H₃LiOS (space group C2/m) by SG4 => electron effective mass m* 0.52 m0
Ca₂Ga₂Sr (space group I4/mmm), tantalum on the strontium site, 1 in 5 by optB88-vdW => average DOS within approximately ±0.4 eV of the Fermi level 0.790 states/eV per atom
GePt₂ (space group I4/mmm), neutral interstitial oxygen, 24-atom cell by DFT-r2SCAN => average DOS within approximately ±0.4 eV of the Fermi level 0.265 states/eV per atom
Be₈O₃Se₅ (space group Cm) by MS2 => optical transition energy (median) 7.615 eV
(110)-oriented Co₂Cu₂Pt surface (space group Immm), 4.2 Å film by EAM (force field) => surface formation energy 2.08 J m-2
C₆Nb₂Ta₃V (space group C2/m) by PET-OMat-S (machine-learned potential) => heat of formation -0.56 eV per atom
(0001)-oriented AlGa₂Pt₂ surface (space group P3̄m1), 10.3 Å film by HSE12 => average DOS within approximately ±0.2 eV of the Fermi level 0.138 states/eV per atom
(100)-oriented Ag₂BaIn₂ surface (space group P4/nmm), 9.5 Å film by DFT-r2SCAN (remark: doubtful: the cells may differ in a second way, such as a distortion that only some of them made, so their differences needn't come from the stated change) => separation of the film's two opposite outermost atomic planes 7.979 angstrom
YInO3 (space group P63cm), Pt substituting for In, 1 in 6 by DFT (LDA) => computed HOMO-LUMO energy gap ΔEHL 0.078 eV
(112̄0)-oriented AuFePt₂ surface (space group R3̄m), 8.3 Å film by DFT-HSE06 => average DOS within approximately ±0.2 eV of the Fermi level 0.271 states/eV per atom, near-EF spin polarization -27.63 %, largest atomic spin magnetic moment 3.470 μB
(010)-oriented Cs₂PdSb₂ surface (space group Cmcm), 15.1 Å film by PBEsol+DMFT => largest paramagnetic-state d-shell local moment at long times 0.008 μB, maximum instantaneous local moment of a d shell 0.634 μB
(110)-oriented NbRhZr₂ surface (space group P4/mmm), 11.6 Å film by PET-OMAD-S (machine-learned potential) => surface formation energy 1.68 J m-2